First-principles data

Formula, Space group, System, Method, Remark, Atomic volume [Å^3/atom]
In2AlAs2Sb, P3m1, -, DFT-HSE06, -, 29
AlBN2, No. 31, -, PET-MAD-S 1.6+D3(BJ) (machine-learned potential), -, 8
Ta2WTi, No. 216, -, DFT-PBEsol, -, 17
titanium monofluoride, No. 166, ε_biax = -2% in the (0001) plane, r2SCAN+D3(BJ), -, 13
Mg3VRh4, No. 123, -, DFT-r2SCAN, -, 14
Al2WO6, No. 162, -, DFT-HSE06, -, 9
strontium hexafluorogermanate, No. 225, ε_biax = +1.2% in the (111) plane, rev-vdW-DF2, -, 19
CaRu2C2, Fddd, -, DFT-HSE06, -, 13
IrPt, No. 221, -, MACE-MPA-0 (machine-learned potential), -, 16
Fe3AlGe2, Cmmm, -, HISS, doubtful, 16
ScTiCo4, No. 216, -, DFT-PBEsol, -, 12
Mg2Zn2S3Se, P3m1, -, DFT-PBEsol, -, 22
AgSr2LaSe4, No. 10, -, DFT-r2SCAN, -, 29
Be2Si2BiSb3, No. 5, -, SCAN+rVV10, -, 25
CoV, No. 221, -, rev-vdW-DF2, -, 12
WVC, No. 164, -, DFT-PBEsol, -, 12